1. the aqueous cleavage of the Y-O bond of Y(OH)2(H2O)-OSi(OH)3 (a cluster model of a silicate of Y) by acid hydrolysis with H3O⁺, 3 further explicit waters, etchant at 1 mol/L, hydrolysis: r2SCAN-D4/SMD//B3LYP-D4 (remark: this method missed its lab check; the change with temperature is unreliable; the metal has fewer neighbors than in many solids, so may react far more easily than its film; the metal may hold too few waters; ωB97M-V's barriers on metals are below measured ones; forms with a further bridge, which can be much lower, were left out) base-10 logarithm of the per-bond Eyring rate in s⁻¹ at 80 °C and an etchant concentration of 1 mol L⁻¹ 8.1, base-10 logarithm of the per-bond Eyring rate in s⁻¹ at 160 °C and an etchant concentration of 1 mol L⁻¹ 8.8
2. aluminum-doped monoclinic Hf₀.₅Zr₀.₅O₂, S.G. P21/c, 6.25% cation-site doping, O-site vacancies 1.56% compensating and 1.56% uncompensated, fully relaxed, single Hf₁₅Zr₁₅Al₂O₆₂ SQS: r2SCAN+rVV10 average AIM (Bader) charge of Al 2.59 e, average AIM (Bader) charge of Hf 2.72 e, average AIM (Bader) charge of Zr 2.60 e, average AIM (Bader) charge of O -1.37 e
3. Si–O bond cleavage in Si(OSiH₃)₂(OH)-OSiH₃ (SiO₂ cluster model) by HF with acetic acid in aqueous solution, 3 additional explicit water molecules, 1 M preassociated etchant, associative pathway: ωB97M-V/C-PCM//B3LYP-D4 (remark: this method missed its lab check) G(reactant complex) − G(separated reactants) at 25 °C 33.0 kJ/mol, ΔG at 25 °C from the separated reactants to the first transition state (Si–F bond formation with hydrogen transfer) 59.7 kJ/mol, ΔG for forming the first intermediate, an adduct, from the separate reactants at 25 °C 48.6 kJ/mol, ΔG(separated reactants → adduct Int2) at 25 °C 49.2 kJ/mol, relative free energy of the product complex (PC) at 25 °C, with the sum of the isolated reactants set to zero 24.3 kJ/mol
4. amorphous SiO2 with 4.1 OH per nm², reaction FC6H4NH2 → C6H5FN* + H* (by N-H scission, opening one of the surface's Si-O bonds), 1.45 nm² cell, gas at 10 Pa: transition-state theory on optB88-vdW//r2SCAN+rVV10 (remark: r2SCAN+rVV10 missed its lab check on sticking probabilities; one patch of a glass that a learned potential made; the product can fall back, so it assumes a further step that takes 1 s; the slab has a lower form; with estimated vibrations) log10 of the net rate per site in s⁻¹ at 150 °C, for this reaction in the absence of competing ones -9.1, log10 of the net rate per site in s⁻¹ at 250 °C, for this reaction in the absence of competing ones -9.2, log10 of the net rate per site in s⁻¹ at 350 °C, for this reaction in the absence of competing ones -10.0, log10 of the net rate per site in s⁻¹ at 450 °C, for this reaction in the absence of competing ones -10.7
5. F-43m InP host with carbon incorporated at 3.12% of the indium lattice positions (6.1×10²⁰ cm⁻³), periodic array of neutral dopants, at the undoped r2SCAN+rVV10 lattice, site symmetry 3m, no spin-orbit coupling: LAK on r2SCAN geometries (remark: not checked against measurements; another form is close in energy, and other methods may prefer it) total magnetic moment per dopant 1 μB, magnetisation projected onto the C atom 0.35 μB, magnetization on the sites adjacent to C 0.00 μB
6. Al(CH₃)₂F adsorbed on the Al/Ir termination of IrAl(110): detailed balance with unit sticking on optB88-vdW//rev-vdW-DF2 (remark: the same calculation in rev-vdW-DF2 missed its lab check on binding energies) log₁₀ of the desorption rate coefficient in s⁻¹ at 200 °C -1.9, log₁₀ of the desorption rate coefficient in s⁻¹ at 300 °C 1.6, log₁₀ of the desorption rate coefficient in s⁻¹ at 400 °C 4.1
7. dissociative electron capture by gaseous MoO₂HCl to give Mo(O)HCl + O⁻: B2GP-PLYP-D3(BJ)//ωB97X-D3(BJ) (remark: not checked against measurements) thermodynamic threshold energy at 0 K 5.22 eV
8. bare RuAl(110), surface Ru atom (bonded to 6 Al and 4 Ru, and to Cl of the adsorbate; 0.1 Å above the adsorbate-free surface's top heavy atom; one of 2 alike) beside intact adsorbed SiHCl3, coverage 1.00 per nm²: RPBE ΔSCF on r2SCAN+rVV10 geometries (remark: its lab check passed, but had no case like this; at best metastable, as a reacted form is lower) Ru 3d5/2 core-level shift with respect to the substrate line 0.00 eV
9. ion-pair dissociation of gaseous CuS into Cu⁺ and S⁻ by electron impact: ωB97M-V//ωB97X-D3(BJ) (remark: not checked against measurements) thermodynamic threshold energy at 0 K 8.53 eV
10. the gas-phase dissociative ionization e⁻ + SiH3(SH) → SiH2(SH) + H⁺ + 2 e⁻: ωB97M-V//ωB97X-D3(BJ) (remark: not checked against measurements) thermodynamic threshold energy at 0 K 17.29 eV
11. Sr-doped polar orthorhombic Hf₀.₅Zr₀.₅O₂ (Pca2₁) with Sr on 3.12% of cation sites and charge-compensating vacancies on 1.56% of O sites, (001) film, 0% epitaxial strain, one Zr₁₆Hf₁₅SrO₆₃ SQS supercell: r2SCAN+rVV10 effective coordination number of strontium 6.3, mean bond length of strontium atoms 2.441 Å, effective coordination number of hafnium 6.7, mean bond length of hafnium atoms 2.129 Å, effective coordination number of zirconium 6.6, mean bond length of zirconium atoms 2.143 Å
12. reaction Ru(acac)* + O* → Ru(CH3C(O)CHC(CH2)O)* + OH* on Ru(10-15), acac: acetylacetonate: harmonic transition-state theory on r2SCAN+rVV10//rev-vdW-DF2 (remark: the same calculation in rev-vdW-DF2 missed its lab check on barriers) log10 of the forward reaction rate per site in s⁻¹ at unit coverages and 200 °C -1.4, log10 of the forward reaction rate per site in s⁻¹ at unit coverages and 300 °C 1.0, log10 of the forward reaction rate per site in s⁻¹ at unit coverages and 400 °C 2.7, log10(k_rev/s⁻¹) at 300 °C, per site at unit coverages -1.7
13. surface-hydroxylated m-HfO₂(-111) (2.3 OH_t and 2.3 OH_br per nm²), N atom (in C6H18N3Zr; bonded to 2 C and Zr) of reacted Zr(NMe2)4 (split into C6H18N3Zr (on Hf and O) and C2H7N (with H from the slab, with no bond to the surface)), θ = 0.76 nm⁻²: r2SCAN on r2SCAN+rVV10 geometries (remark: other products may be lower) ground-state Bader charge of N -1.30 e, Bader charge of N with the core hole (hole charge included) -1.21 e, adsorbate Bader electron gain in the core-hole state (overstates charge transfer) 0.22
14. surface reaction Al(CH₃)ClF* → Al(CH₃)F* + Cl* on the Al-terminated γ-TiAl(110) surface: optB88-vdW//rev-vdW-DF2 (remark: this method puts whole depositions too far uphill) reaction energy with each species adsorbed separately 0.24 eV
15. the reaction SiH3CH3* → CH3* + SiH3* on Si-terminated CoSi2(111): rev-vdW-DF2 (remark: this method missed its lab check) forward activation barrier from the adsorbed reactant 1.71 eV, ETS − E(gas-phase reactant) 1.43 eV
16. an extra Cl atom in amorphous WN, in one cell, at the highest saddle of the easiest endless path, with nearby atoms W 2.18, N 2.28, W 2.41, W 2.68 Å away: r2SCAN (remark: a learned potential made the glass) Bader charge QB of chlorine -0.61 e, approx. partial volume V_Cl 21.8 Å3, largest single-atom displacement in the host matrix (species: N) 1.60 Å
17. the gas-phase dissociative ionization e⁻ + BH3(NMe3) → BH2(NMe3) + H⁺ + 2 e⁻: r2SCAN-D4//ωB97X-D3(BJ) (remark: not checked against measurements) thermodynamic threshold energy at 0 K 17.72 eV
18. dissociative ionization of gaseous InCl₂(NC₄H₈) to InCl₂⁺ + NC₄H₈ + 2e⁻ by electron impact, ligand: pyrrolidino: r2SCAN-D4//ωB97X-D3(BJ) (remark: not checked against measurements) thermodynamic threshold energy at 0 K 10.26 eV
19. gas-phase electron-impact dissociative ionization TeO₂Br + e⁻ → Br⁺ + TeO₂ + 2e⁻: r2SCAN-D4//ωB97X-D3(BJ) (remark: not checked against measurements) thermodynamic threshold energy at 0 K 12.88 eV
20. Cu2O(100) with 5.6 bridging OH per nm² (a model of copper's native oxide) versus amorphous SiO2 with 4.1 OH per nm², initial uptake of MoCl5 after the inhibitor acetic acid (100 Pa; a layer with a one-molecule gap in each cell wherever it stays), precursor at 10 Pa: transition-state theory on HSE06-D3(BJ)//r2SCAN+rVV10 (no better than guessing on published processes) (remark: r2SCAN+rVV10 missed its lab check on sticking probabilities; first steps on ideal surfaces, not a film's selectivity; one patch of a glass that a learned potential made; the slab has a lower form; this approach missed its lab check on selectivity; uptake on oxidised Cu may be too high) log₁₀ of the uptake selectivity ratio, oxidized Cu over SiO₂, at 250 °C 5.5
21. amorphous Ga-Zn oxide (Ga:Zn = 1:1), Zn atom (bonded to 4 O; 3.55 Å from the defect) at an O vacancy (charge +2; the missing O was bonded to 1 Ga and 3 Zn; nearest metals Ga at 2.1 Å, Zn at 2.2 Å, Zn at 2.2 Å, Zn at 2.2 Å and Ga at 3.0 Å): LAK on r2SCAN geometries (remark: such values missed their lab check; a learned potential made the glass; includes a lasting rearrangement of the glass) ⁶⁷Zn quadrupole coupling C_Q (eQV_zz/h) 27.9 MHz
22. anatase TiO₂ (I4₁/amd, no. 141), Fe_Ti, lowest-energy configuration for each charge state: HSE06 (remark: not checked against measurements) charge-state -2 relaxation volume, Fermi level pinned to the valence band edge 5.5 Å3, relaxation volume ΔV_rel of the -2 charge state, Fermi energy at the conduction band edge 5.9 Å3
23. 4H-SiC (P63mc), Ca on Si's site, on the quasi-cubic site of Si, net spin 1 μB at charge +1 and 2 μB at charge 0: DD-r2SCAN (remark: the spin is unsure; may be a broken-symmetry spin state; such values missed their lab check) vertical emission energy for radiative electron capture at charge state +1 2.41 eV, vertical photoionization energy for electron emission from charge state 0 3.15 eV, Eem for hole capture at q = 0 (vertical, if radiative) 0.35 eV, E_opt (vertical), hole photoionization to the valence band from charge +1 1.09 eV
24. bare Cu(111), reaction SiMe3(NEt2) → SiMe3* + NEt2* (SiMe3(NEt2) = (diethylamino)trimethylsilane), 0.88 nm² cell: rev-vdW-DF2//r2SCAN+rVV10 (remark: r2SCAN+rVV10 missed its lab check on barriers; crowded by its periodic images) Ea from the adsorbed state 1.99 eV, transition-state level, with the zero of energy at the separated reactants 1.33 eV